Computed values

Y2PF3 (space group Cmmm), at 6 GPa; GW (G₀W₀@PBE); calculated smallest direct gap 2.527 eV
Co2ZrSi2 (space group I4/mmm); DFT-PBEsol; lattice constant a 3.705 Å; lattice constant c 9.582 Å; density 6.697 g/cm³; mean distance to the nearest neighbour 2.350 Å
Al2GaAs3 (space group I-4m2), +3% biaxial strain in the (110) plane; PBEsol+D3; electron effective mass 0.08 m_e
HfZrV2Si4 (space group Pm); PET-OMat-S (machine-learned potential) (remark: without LO-TO splitting); highest zone-center phonon 430 cm-1
CdZnSn2O6 (space group R3), +0.5% biaxial strain in the (0001) plane; DFT-PBE; calculated band gap 1.02 eV
CaBiS2F (space group P4/nmm); HSE06@PBE; calculated band gap 1.16 eV
GaTe, free-standing 2D crystal, at the lattice parameters of GaSe; HSE06@PBE; calculated smallest direct gap 2.894 eV
ordered CuInS0.5Se1.5 (space group C2); DFT (LDA); formation energy -0.45 eV/atom
GaP; DFT-PBE; density 4.003 g/cm³; mean distance to the nearest neighbour 2.385 Å; lattice constant a 5.508 Å; mean distance from the P site to its 4 nearest neighbours 2.385 Å [experiment: density = 4.129 g/cm³ (zinc-blende, X-ray density from lattice constant), a = 5.45 Å (300 K)]
AuAg7InGa (space group Pm); DFT-PBEsol; formation energy -0.01 eV/atom
MoS2, free-standing 2D crystal; DFT-PBEsol; work function 5.09 eV
Hf3NbC4 (space group Pm-3m); DFT-r2SCAN; volume 12.1 Å³/atom
CdZn6Se3Te4 (space group R3m), (0001) biaxial strain, ε = +1%; Stillinger-Weber (force field); volume 26.8 Å³/atom
ordered PbHf0.5Ti0.5O3 (space group R3m); DFT-PBE; lowest optical phonon at the zone centre (negative if imaginary) -43.21 cm⁻¹; mean electronic relative permittivity 6.680; long-wavelength refractive index (mean over directions) 2.584; birefringence (extraordinary less ordinary index) -0.088
Ca4Mn3O10 (space group I4/mmm); PBE+U; formation energy -2.57 eV/atom
YAgSTe (space group Pmm2), (001) biaxial strain, ε = +1%; DFT-PBEsol; volume 24.7 Å³/atom